Simulation summary

We ran SevenNet-0 (machine-learned potential) on the (11-20) surface plane of Ag2 Al7 in P-31m (d_slab = 10.2 Å) and found that its surface energy per unit area is 0.6 J/m^2. When the (010) surface plane of Co6 Nb1 Ti5 in Immm (d_slab = 9.7 Å) is calculated with MACE-MPA-0 (machine-learned potential), the surface energy per unit area is 2.5 J/m^2. When the (100) surface plane of Au3 Yb1 in Pmmn (d_slab = 7.4 Å) is calculated with HSE06 hybrid DFT (remark: doubtful: it includes the strain energy of another functional's geometry), the surface energy per unit area is 0.7 J/m^2. When the (11-20) surface of HgP2 in Cm (8.3 Å film) is calculated with r2SCAN meta-GGA, the surface energy per unit area is 0.6 J/m^2. We ran HISS on the (110) surface plane of F1 La1 O4 Te1 in C2/m (d_slab = 11.8 Å) (remark: doubtful: it includes the strain energy of another functional's geometry) and found that its surface energy per unit area is 0.5 J/m^2. When the (100) surface of YPt2GaSi in P4/nmm (8.3 Å film) is calculated with BEEF-vdW (remark: doubtful: it includes the strain energy of another functional's geometry), the surface energy per unit area is 1.2 J/m^2. When the (010) surface plane of Ba5 S6 Sn1 in C2/m (d_slab = 13.3 Å) is calculated with DFT-LDA (remark: doubtful: it includes the strain energy of another functional's geometry), the surface energy per unit area is 0.7 J/m^2. We ran PET-MAD-S 1.6 (machine-learned potential) on the (100) surface of BaBF5 in Pmn21 (12.4 Å film) and found that its surface energy per unit area is 0.5 J/m^2. When the (10-10) surface plane of Hf1 Ni3 Zn2 in P-3m1 (d_slab = 10.8 Å) is calculated with optPBE-vdW (remark: doubtful: it includes the strain energy of another functional's geometry), the surface energy per unit area is 1.9 J/m^2. When the (11-20) surface plane of Cd3 Mg1 Se1 Te3 in P3m1 (d_slab = 4.5 Å) is calculated with HSE06 hybrid DFT, the surface energy per unit area is 0.2 J/m^2. When the (010) surface plane of As4 B2 In3 P1 in Imm2 (d_slab = 7.6 Å) is calculated with DFT (PBEsol), the surface energy per unit area is 0.5 J/m^2. When the (100) surface plane of Al2 Ca1 Pt1 Zn1 in I4mm (d_slab = 10.3 Å) is calculated with HSE06 hybrid DFT (remark: doubtful: it includes the strain energy of another functional's geometry), the surface energy per unit area is 1.2 J/m^2. We ran SevenNet-0 (machine-learned potential) on the (0001) surface plane of Au3 In1 Sn3 in R-3 (d_slab = 11.9 Å) and found that its surface energy per unit area is 0.2 J/m^2. We ran WC on the (100) surface plane of Ca1 La1 Zn1 in I4mm (d_slab = 9.0 Å) (remark: doubtful: it includes the strain energy of another functional's geometry) and found that its surface energy per unit area is 1.1 J/m^2. When the (110) surface plane of Al3 Co4 Fe1 in P4/mmm (d_slab = 4.0 Å) is calculated with HSE06 hybrid DFT (remark: doubtful: it includes the strain energy of another functional's geometry), the surface energy per unit area is 2.0 J/m^2. We ran PET-OMat-S+D3(BJ) (machine-learned potential) on the (100) surface plane of Ba1 Si1 Sr1 in Pnma (d_slab = 8.4 Å) and found that its surface energy per unit area is 0.6 J/m^2. When the (001) surface plane of I3 Tl1 in Pnma (d_slab = 9.6 Å) is calculated with HSE12s (remark: doubtful: it includes the strain energy of another functional's geometry), the surface energy per unit area is 0.0 J/m^2. We ran MS-PBEl on the (001) surface plane of Hf1 Sb1 Ti2 in Cmcm (d_slab = 7.8 Å) (remark: doubtful: it includes the strain energy of another functional's geometry) and found that its surface energy per unit area is 1.8 J/m^2. When the (111) surface plane of L12 TaRh3 (d_slab = 17.8 Å) is calculated with DFT-LDA (remark: doubtful: it includes the strain energy of another functional's geometry), the surface energy per unit area is 2.9 J/m^2. We ran DFT (PBEsol) on the (11-20) surface plane of Ga1 La1 Ni1 in P6_3/mmc (d_slab = 6.4 Å) and found that its surface energy per unit area is 1.3 J/m^2. We ran HSE06 hybrid DFT on the (100) surface plane of Al4 Ga4 Mg5 in I4/m (d_slab = 7.7 Å) (remark: doubtful: it includes the strain energy of another functional's geometry) and found that its surface energy per unit area is 0.9 J/m^2. When the (0001) surface of Sr3CoC3N3 in P63/m (10.7 Å film) is calculated with N12-SX (remark: doubtful: it includes the strain energy of another functional's geometry), the surface energy per unit area is 0.6 J/m^2. We ran SevenNet-0 (machine-learned potential) on the (100) surface of ZnGeO3 in Pnma (7.6 Å film) and found that its surface energy per unit area is 0.7 J/m^2. We ran MS1 on the (010) surface plane of In3 Sc1 Se6 Y2 in C2/m (d_slab = 12.0 Å) (remark: doubtful: it includes the strain energy of another functional's geometry) and found that its surface energy per unit area is 0.6 J/m^2.